ωB97X-D3(BJ) predicts that gaseous AlCl2(NHMe)⁺ (doublet, cation of: dichloro(methylamido)aluminium) has a zero-point energy of 1.535 eV.
ωB97X-D3(BJ) gives gaseous Sn(SiH3)2⁺ (doublet, rearranged, cation of: bis(silyl)tin) a zero-point energy of 1.372 eV.